First-principles data

transition-state theory on ωB97M-V//r²SCAN+rVV10 gives (2,4-dimethylpentadienyl)(ethylcyclopentadienyl)ruthenium adsorbed on a full inhibitor layer of bis(dimethylamino)dimethylsilane (bound by SiMe2(NMe2)2 + H* → SiC4H12N* + C2H7N; 2.1 per nm²), less one molecule per cell, on amorphous SiO2 with 4.1 OH per nm² (1.45 nm² cell) (remark: not checked against measurements; one patch of a glass that a learned potential made; the reference layer relaxed to a lower form; the slab has a lower form; with estimated vibrations) an activation energy of non-dissociative desorption at 250 °C (Arrhenius) of 0.89 eV, a log10 of the rate constant for non-dissociative desorption in s⁻¹ at 150 °C of 8.3, a log10 of the rate constant for non-dissociative desorption in s⁻¹ at 250 °C of 10.3 and a log10 of the rate constant for non-dissociative desorption in s⁻¹ at 350 °C of 11.7.